Calculated properties

α-Al2O3, Ru-on-Al substitution (Ru_Al), charge 0, spin 1/2, about C3 symmetry, nucleus: O with 3 Al at 1.85 to 2.02 Å and 1 Ru at 2.03 Å, 2.03 Å from the atom with the most spin, mean of 3 alike | DD-PBE0 on HSE06 geometries | isotropic ¹⁷O hyperfine coupling a: -0.61 MHz | axial ¹⁷O hyperfine coupling b (A∥ = a + 2b): -3.91 MHz | quadrupole coupling eQVzz/h of ¹⁷O: 2.95 MHz | net spin on the atom (in its Voronoi cell): 0.019 electrons
Si2H6(ads) → SiH3SiH2(ads) + H(ads) on iPr-dad-precovered (0.6 nm⁻²) Co/Si-terminated CoSi(100), 1.56 nm² cell, iPr-dad: 1,4-diisopropyl-1,4-diazabutadiene | harmonic transition-state theory on r²SCAN+rVV10//rev-vdW-DF2 (remark: the same calculation in rev-vdW-DF2 missed its lab check on clean surfaces' barriers; it may split as it lands; the slab's lower magnetic state isn't used) | log10 of the forward rate constant in s⁻¹ (200 °C): 10.8 | log10 of the forward rate constant in s⁻¹ (300 °C): 11.1 | log10 of the forward rate constant in s⁻¹ (400 °C): 11.4
excess nitrogen atom in a-TaC, averaged over cells, excluding ZPE | PBEsol on rescaled r²SCAN geometries (remark: not checked against measurements; the glass itself settled at a site, which makes this unsure; a cell of the glass isn't fully settled; the settled glass's own saddles weren't calculated, which makes the barrier unsure; a most stable site has a host atom moved to another place, and a lower one may have been missed; the chain of hops may not join up in DFT; a site's energy may be too low, if the glass itself settled; an unconverged hop may be higher; for H in metallic glasses such barriers are mostly above the measured ones; a learned potential made the glass) | activation energy of diffusion: 3.83 eV
Ge(100) (2×1) surface with two H per dimer, one on each dimer atom, reaction Ge-H* + Zr(NMe2)4 → Ge-NMe2* + ZrH(NMe2)3 (ligand's swap with surface hydrogen), 1.28 nm² simulation cell | RPBE//r²SCAN+rVV10 (remark: not checked against measurements) | activation barrier (largest rise from a minimum to a saddle): 1.38 eV | transition-state energy (relative to the separated reactants): 2.01 eV | reverse barrier (largest rise from a minimum to a saddle): 0.23 eV | overall barrier (largest rise from any state to a later one, desorption included): 2.01 eV
reaction Rh(EtCp)(chd)* → Rh(EtCp)* + chd* on Rh(111) precovered with 1.3 (EtCp) per nm², 1.57 nm² cell, chd: 1,3-cyclohexadiene | optB88-vdW//rev-vdW-DF2 (remark: the same calculation in rev-vdW-DF2 missed its lab check on clean surfaces' barriers; a lower path may have been missed; only an estimate, as no saddle converged) | activation barrier from the adsorbed reactant: 2.62 eV | energy of the transition state relative to the gas-phase reactant: 1.29 eV
amorphous 2:1:1 indium-gallium-zinc oxide, In atom (bonded to 5 O; to 6 O without the defect; 3.24 Å from the defect) at interstitial H (charge -1; as a hydroxyl; nearest metals Zn at 2.6 Å, In at 2.7 Å, In at 3.0 Å, In at 3.1 Å and In at 3.1 Å) | HSE06 on r²SCAN geometries (remark: such values missed their lab check, which had only other elements; a learned potential made the glass; metals trap two of the electrons, and in HSE06 such forms are almost never as stable as charge +1; includes a lasting rearrangement of the glass) | quadrupole coupling C_Q of ¹¹⁵In: 328 MHz
layered hexagonal (held flat) AlN with In on 4.17% of the cation sites and Lu on 4.17% of the cation sites, stress-free, one quasi-random Al44In2Lu2N48 cell | r²SCAN+rVV10 | volume per cation site: 20.29 Å³ | c/a ratio: 1.266
formation of Ni(s), CO(g) and 2 HCl(g) from NiCl2(g) and HCHO(g) | CCSD(T) with measured sublimation enthalpies | reaction enthalpy at 298 K: -1.20 eV
CoSi2 (space group Fm-3m, #225), platinum atoms randomly occupying cobalt lattice sites, 12.1 defects per 100 lattice sites, i.e. 36% of the Co sublattice | PBEsol | root-mean-square displacement of the atoms from their lattice sites: 0.13 Å | largest principal strain against the perfect crystal at equal volume (in any cell, uncertain by up to 2 points): 0.5 %
thermal ALD cycle RuCl4 → purge → AlH(CH3)2 → purge for RuAl on the Al/Ru-terminated (110) surface of RuAl, doses: 10 Pa for 2 s then 100 Pa for 10 s, with 5 s purges | a mean-field microkinetic model on rev-vdW-DF2 (worse than guessing on published processes) (remark: this model missed its lab check; growth from the precursor alone may be false; some by-products' volatility is assumed; saturation is unsure, as dense layers rebuild the surface; by-products leave only because the model's crowding weakens their binding; self-limited growth, off the film's composition, with solid C favoured) | net Al growth per cycle (200 °C): 1.6 atoms/nm² | net Ru growth per cycle (200 °C): 0.81 atoms/nm²
ferroelectric LiNbO3 (space group R3c, #161), Ag-on-Nb substitution (Ag_Nb) | HSE06 (remark: the carriers may be the host's own; a charge may not be stable) | highest stable charge: 6 e
the reaction Al(CH3)Cl2* → Al(CH3)Cl* + Cl* on Al/Cu-terminated θ-CuAl2(101) | harmonic transition-state theory on r²SCAN+rVV10//rev-vdW-DF2 (remark: the same calculation in rev-vdW-DF2 missed its lab check on barriers) | log10 of the forward rate constant in s⁻¹ (200 °C): 12.6 | log10 of the forward rate constant in s⁻¹ (300 °C): 12.7 | log10 of the forward rate constant in s⁻¹ (400 °C): 12.8 | log10 of the backward rate constant in s⁻¹ (300 °C, per site at unit coverages): 12.2 | log10 of the reaction probability per collision from the gas (300 °C): 0.0